[HSE06 ΔSCF on r²SCAN+rVV10 geometries] α-cristobalite SiO2(101) surface with 4.9 F atoms per nm², O atom (bonded to C and Al, and to Si of the surface) of intact adsorbed AlMe2(OiPr), surface coverage 0.61 nm⁻² (remark: not checked against measurements): ΔBE(O 1s) vs. O bonded to C and Al in AlMe2(OiPr)(g) = 2.81 eV
[PW6B95-D3(BJ)//ωB97X-D3(BJ)] the gas-phase ligand exchange WH3(O)Cl + SiH4 → WH4(O) + SiH3Cl (remark: not checked against measurements; the saddle lies below the separated products): 298 K activation enthalpy for the singlet channel measured from the separated-reactant asymptote = 64.7 kJ/mol
[HSE] 4H-silicon carbide, Va_Si-B_Si associate, most stable configuration of each charge state (remark: the spin is unsure; the pair may not be bound; not checked against measurements): Ω_rel for q = -2 with E_F at the valence-band maximum = -3.5 Å3, V_rel (q = -2, E_F = CBM) = -4.2 Å3, change in formation energy per unit tensile biaxial strain in the (001) plane for charge state -2 with the Fermi level at the valence band maximum = 141 meV/%, minimum ∂E_form/∂ε over orientations, uniaxial tension along [100] with lateral relaxation, charge state -2, Fermi level at E_v = 27 meV/%, strain coefficient of the formation energy (tension positive) for uniaxial loading along [100] with free lateral relaxation, most positive over orientations, charge -2, Fermi level at E_V = 83 meV/%
[r²SCAN] amorphous indium zinc oxide with an atomic In:Zn ratio of 1:2, O atom (bonded to 1 In and 3 Zn; 3.64 Å from the defect) at an O vacancy (charge 0; the missing O was bonded to 4 Zn; nearest metals Zn at 1.4 Å, Zn at 1.6 Å, Zn at 1.7 Å, Zn at 2.3 Å and Zn at 3.1 Å) (remark: such values missed their lab check; a learned potential made the glass): C_Q(¹⁷O) = -1.67 MHz, η_Q = 0.32
[ωB97M-V/C-PCM//B3LYP-D4] Si-O bond breaking by HF2⁻(aq) in SiO2 modeled as a Si(OH)2F-OSi(OH)3 cluster, microsolvated by 6 extra waters, 1 mol/L etchant, associative route (remark: this method missed its lab check): complexation free energy at 25 °C (reactant complex minus separated reactants) = -1.0 kJ/mol, ΔG at 25 °C from the separated reactants to the first transition state (Si–F bond formation with hydrogen transfer) = 34.8 kJ/mol, G(adduct intermediate) − G(separated reactants) at 25 °C = -2.7 kJ/mol, Gibbs energy of the Si–O cleavage/H-transfer transition state TS2 at 25 °C relative to the reactants at infinite separation = 30.3 kJ/mol, Gibbs energy ΔG of the post-reactive complex relative to the reactants at infinite separation (25 °C) = -14.1 kJ/mol
[LAK on r²SCAN geometries] amorphous indium gallium oxide with an atomic In:Ga ratio of 3:1, O atom (bonded to 4 In; 3.55 Å from the defect) at an O vacancy (charge +2; the missing O was bonded to 3 In and 1 Ga; nearest metals In at 2.0 Å, In at 2.0 Å, Ga at 2.2 Å, In at 2.6 Å and Ga at 3.7 Å) (remark: such values missed their lab check; a learned potential made the glass): C_Q(¹⁷O) = -3.22 MHz
[r²SCAN] amorphous indium zinc oxide with an atomic In:Zn ratio of 1:3, O atom (bonded to 4 Zn; 3.70 Å from the defect) at interstitial H (charge +1; as a hydroxyl; nearest metals Zn at 2.2 Å, Zn at 2.3 Å, Zn at 2.5 Å, Zn at 2.7 Å and Zn at 2.7 Å) (remark: such values missed their lab check; a learned potential made the glass): C_Q(¹⁷O) = -2.12 MHz, η_Q = 0.15
[r²SCAN] undercoordinated Si atom with three C neighbours near the interface of 4H-SiC/SiO2 on the polar faces of the 4H-SiC, 0.8 Å into the 4H-SiC from interface 1, the Si face, (0001), of 4H-SiC against SiO2, total charge 0, reaction: among the atoms of Si-H + H2S, a step that breaks Si-H and S-H and forms Si-H, Si-S and O-H (remark: one path at one site in one model; not checked against measurements): ΔE = E_final − E_initial = 0.98 eV
[rev-vdW-DF2//r²SCAN+rVV10] amorphous Si3N4 with surface concentrations [F] = 4.3 nm⁻² and [NH] = 4.3 nm⁻², etch step (*N)2SiF2 + ClF3(g) → (*N)SiF3 + *N(ClF2) (ClF3 breaking the Si-N back bond; once the site has reacted with 1 HF), Si site, starting coordination 2 F (1.58, 1.58 Å) + 2 N (1.72, 1.74 Å), rupture of the 1.72 Å bond, lateral cell area 1.16 nm² (remark: not checked against measurements; its edge-sharing tetrahedra may be unusually reactive; one patch of a glass that a learned potential made; one site of one small amorphous model; the surface is metastable, as it has a lower form): energy change on forming the product from the separated reactants = -1.99 eV
[LAK on r²SCAN geometries] amorphous gallium zinc oxide with an atomic Ga:Zn ratio of 5:1, O atom (bonded to 3 Ga; 3.08 Å from the defect) at an O vacancy (charge +2; the missing O was bonded to 3 Ga; nearest metals Ga at 1.6 Å, Ga at 2.2 Å, Ga at 2.6 Å, Ga at 3.3 Å and Ga at 3.4 Å) (remark: such values missed their lab check; a learned potential made the glass; includes a lasting rearrangement of the glass): C_Q(¹⁷O) = 4.51 MHz
[HISS] (V_O + H) near the interface of polar-oriented GaN with overlying SiO2, GaN(0001)/a-SiO2, Ga face, interface 1, distance 1.2 Å into a-SiO2 (remark: one site in one model; the passivant doesn't stay bonded at the defect; includes a wider rearrangement of the stack; not checked against measurements): passivation energy ΔE_pass w.r.t. molecular H2 at E_F − E_VBM = E_g/2 in GaN (< 0 if exothermic) = -0.27 eV
[r²SCAN + one-dimensional multiphonon theory with HSE06 coupling] zinc-blende GaP (F-43m), Ir on Ga's site, net spin 1 μB at charge +1 and 0 μB at charge 0 (remark: the spin is unsure; from an extrapolated curve; such values missed their lab check badly, and real capture can be far faster): σ_p (direct multiphonon, 300 K, q = 0) = 4.5e-16 cm²